{"compound": "ZrN", "space_group": "Fm-3m", "system": "in uniaxial strain normal to (111), lateral lattice held", "method": "r2SCAN meta-GGA", "remark": "past the first instability in r2SCAN", "bond distance r_Zr–N (bond with the largest elongation, ε_tensile = 18%) [Å]": 2.438, "bond distance r_Zr–N (bond with the largest elongation, ε_tensile = 21%) [Å]": 2.464, "bond distance r_Zr–N (bond with the largest elongation, ε_tensile = 24%) [Å]": 2.490, "bond distance r_Zr–N (bond with the largest elongation, ε_tensile = 27%) [Å]": 2.516, "bond distance r_Zr–N (bond with the largest elongation, ε_tensile = 30%) [Å]": 2.543, "bond distance r_Zr–N (bond with the largest elongation, ε_tensile = 33%) [Å]": 2.570}